Q: What does r2SCAN ΔSCF give for an O atom (of a hydroxyl; neighbours Zn at 2.00 Å (which has 4 O), In at 2.33 Å (5 O), In at 2.48 Å (4 O); H at 0.971 Å; 0.97 Å from the defect) at interstitial H (charge -1; as a hydroxyl; nearest metals Zn at 2.5 Å, In at 2.8 Å, Ga at 2.9 Å, In at 2.9 Å and Ga at 3.5 Å) in amorphous InGaZnO4 of low density (4.75 g/cm³) (remark: a learned potential made the glass; it may ionize in a larger cell; metals trap two of the electrons, and in HSE06 such forms are almost never as stable as charge +1; includes a lasting rearrangement of the glass; without the cell's charged background, about 0.2 eV higher per unit of positive charge)?
A: The XPS chemical shift ΔE_b of the O 1s level relative to its mean in the defect-free film is 0.84 eV.